Simulation summary

Q: What does MS1 give for SeTe$_{3}$TiZr [Pm, No. 6] (remark: doubtful: it includes the strain energy of another functional's geometry)?
A: The formation energy is -0.93 eV per atom.

Q: What does SCAN give for Ba$_{2}$O$_{9}$PbSrZr$_{2}$ [P$\bar{3}$m1, No. 164]?
A: The formation energy is -3.10 eV per atom.

Q: What does r²SCAN+D3(BJ)-ATM give for Al$_{3}$V$_{5}$ [I4/mmm, No. 139]?
A: The formation energy is -0.21 eV per atom.

Q: What does BEEF-vdW give for CuPt$_{4}$Sn [C2/m, No. 12] (remark: doubtful: it includes the strain energy of another functional's geometry)?
A: The formation energy is -0.20 eV per atom.

Task: estimate the MACE-MPA-0 (machine-learned potential) result for AgCu$_{2}$Mg$_{3}$ [P4/mmm, No. 123].
Answer: formation energy -0.14 eV per atom

Task: estimate the HSE06 result for Co$_{4}$Ir$_{4}$NbTi$_{3}$ [Imm2, No. 44] (remark: doubtful: it includes the strain energy of another functional's geometry).
Answer: formation energy -0.44 eV per atom

Task: estimate the LDA result for Pt$_{2}$RbSSe$_{2}$ [C2/m, No. 12] (remark: doubtful: it includes the strain energy of another functional's geometry).
Answer: formation energy -0.64 eV per atom

Q: What does PET-MAD-S 1.6 (machine-learned potential) give for Cd8S6TeSe [Pm]?
A: The formation energy is -0.77 eV per atom.

Task: estimate the BEEF-vdW result for IrRu$_{4}$Sc$_{6}$ [Imm2, No. 44].
Answer: formation energy -0.58 eV per atom

Task: estimate the SevenNet-l3i5 (machine-learned potential) result for PbMgAsO4F [C2/c].
Answer: formation energy -1.95 eV per atom

Task: estimate the MACE-MPA-0 (machine-learned potential) result for Pt$_{3}$Ti$_{2}$Zn$_{2}$ [R$\bar{3}$m, No. 166].
Answer: formation energy -0.70 eV per atom

Task: estimate the PBEsol result for CsLu2Br7 [Cmmm].
Answer: formation energy -1.95 eV per atom

Q: What does MACE-MPA-0 (machine-learned potential) give for CsRb2TcO4 [I-42m]?
A: The formation energy is -1.65 eV per atom.

Task: estimate the r2SCAN result for Co$_{11}$Pb$_{5}$ [Pm$\bar{3}$m, No. 221].
Answer: formation energy 0.55 eV per atom

Task: estimate the mBEEF result for AgHg$_{2}$InS$_{4}$ [I$\bar{4}$2m, No. 121].
Answer: formation energy -0.35 eV per atom

Task: estimate the PBEsol result for Au2ZnGa2 [P-3m1].
Answer: formation energy -0.19 eV per atom

Task: estimate the r²SCAN+SOC result for Ga$_{2}$GeIn$_{2}$SnTe$_{6}$ [Amm2, No. 38].
Answer: formation energy -0.21 eV per atom

Q: What does SCAN give for GaInS$_{2}$ [I4/mcm, No. 140] (remark: doubtful: it includes the strain energy of another functional's geometry)?
A: The formation energy is -0.64 eV per atom.

Task: estimate the LDA result for Ga$_{2}$InSn [P4/nmm, No. 129] (remark: doubtful: it includes the strain energy of another functional's geometry).
Answer: formation energy 0.10 eV per atom

Q: What does vdW-DF-cx give for O$_{4}$SiSr$_{2}$ [Fddd, No. 70] (remark: doubtful: it includes the strain energy of another functional's geometry)?
A: The formation energy is -3.20 eV per atom.
As measured, O4SiSr2 (phase not stated) has a formation enthalpy of -2304.5 kJ/mol (298 K).

Task: estimate the LDA result for BiN$_{2}$SnTi$_{4}$ [P$\bar{6}$m2, No. 187] (remark: doubtful: it includes the strain energy of another functional's geometry).
Answer: formation energy -1.24 eV per atom

Task: estimate the r2SCAN result for Cu$_{3}$Ir$_{4}$Ni$_{3}$Pt$_{4}$ [P1, No. 1].
Answer: formation energy 0.04 eV per atom

Q: What does SevenNet-l3i5 (machine-learned potential) give for CoNi$_{4}$Pd$_{2}$ [R3m, No. 160]?
A: The formation energy is 0.08 eV per atom.

Q: What does MS2 give for Rb2BaSn2Se4 [C2/m] (remark: doubtful: it includes the strain energy of another functional's geometry)?
A: The formation energy is -1.12 eV per atom.